First-principles data

Formula, Symmetry, System, Functional, Remark, Result
single Ga interstitial in amorphous sp² BN, -, "charge +1, mean over cells' lowest sites", DFT-r2SCAN, this method missed its lab check; the glass is a bond-switching model, distance from Ga to its nearest atom 2.01 Å
otherwise H-covered Si(110), -, "reaction SiHCl3(g) → SiCl3* + H* (dissociative adsorption) at two bonded surface atoms (bare Si and bare Si), 1.25 nm² cell", HSE06-D3(BJ)//r2SCAN+rVV10 with a ωB97M-V cluster correction, r2SCAN+rVV10 missed its lab check on barriers, activation barrier (from the adsorbed state) 0.67 eV; transition-state energy (relative to the separated reactants) 0.19 eV; reverse barrier 2.53 eV; overall barrier (largest rise from any state to a later one) 0.67 eV
B-Ta2O5, C2/c, interstitial Fe, DD-RSH-CAM, -, "distance from the Fe atom to its nearest neighbour, O (charge +6) 1.90 Å; distance from the Fe atom to its nearest neighbour, O (charge +3) 1.91 Å; distance from the Fe atom to its nearest neighbour, O (charge +2) 1.96 Å; distance from the Fe atom to its nearest neighbour, O (charge +1) 1.94 Å; distance from the Fe atom to its nearest neighbour, O (charge 0) 1.95 Å"
"NH2/NH-terminated amorphous Si3N4 (4.3 NH2/nm², 4.3 NH/nm²)", -, "reaction [C6H4N3]* + Mo(CO)6 → [C6H4N3]Mo(CO)5* + CO at a full inhibitor layer of benzotriazole (bound by benzotriazole + NH2* → C6H4N3* + NH3; 3.4 per nm²), 1.16 nm² cell, gas at 10 Pa", transition-state theory on ωB97M-V//r2SCAN+rVV10, not checked against measurements; its edge-sharing tetrahedra may be unusually reactive; one patch of a glass that a learned potential made; other bonds change too; the slab has a lower form; with estimated vibrations, "log10 of the net rate per site in s⁻¹, ignoring competing reactions (150 °C) -12.2; log10 of the net rate per site in s⁻¹, ignoring competing reactions (250 °C) -10.0; log10 of the net rate per site in s⁻¹, ignoring competing reactions (350 °C) -8.4"
alpha-quartz SiO2, P3221, Nb on Si's site, r2SCAN with HSE06 band edges, such peaks were too low in GaN; this method missed its lab check on levels, emission peak if radiative (hole capture at charge 0) 3.28 eV
cubic gallium antimonide, #216, "(110) cleavage, cut between atomic planes 2.17 Å apart, with Ga and Sb outermost on both sides", DFT-r2SCAN, -, "rigid separation energy (at a rigid opening of 1.05 Å) 1.049 J/m²; rigid separation energy (at a rigid opening of 1.4 Å) 1.381 J/m²; rigid separation energy (at a rigid opening of 1.9 Å) 1.686 J/m²; rigid separation energy (at a rigid opening of 2.6 Å) 1.879 J/m²; rigid separation energy (at a rigid opening of 3.6 Å) 1.951 J/m²; rigid separation energy (rigidly separated, far apart) 1.974 J/m²"
clean MgO(100), -, "F atom (bonded to W, and to Mg of the surface; one of 4 alike) of intact adsorbed WF6, coverage 0.71 per nm²", HSE06 ΔSCF on r2SCAN+rVV10 geometries, "its lab check passed, but had no case like this; a bond of the surface opens; less sure, as electrons probably drifted into a level that the hole pulls down", "core-level F 1s binding energy (from the vacuum level of the adsorbate-free surface, calibrated to one measured line) 690.52 eV"
clean ruthenium (0001) surface, -, "reaction [C4H9S]* + HfI4 → I* + [C4H9S]HfI3 at a full inhibitor layer of butanethiol (bound by BuSH → C4H9S* + ½ H2; 5.7 per nm²), 1.57 nm² cell, gas at 10 Pa", transition-state theory on optB88-vdW//r2SCAN+rVV10, "not checked against measurements; a higher saddle may lie on the way; an inhibitor lifts off the surface, over an unknown barrier; from a constrained structure, not a true saddle; includes a rearrangement of the surface; the top may be a constrained point on the way into the layer; with estimated vibrations", Arrhenius activation energy of the reaction from the adsorbed state (250 °C) 2.72 eV; log10 of the rate constant of the reaction from the adsorbed state in s⁻¹ (250 °C) -13.8; log10 of the reverse rate constant in s⁻¹ (250 °C) -13.1; log10 of the reaction probability per collision (250 °C) -26.8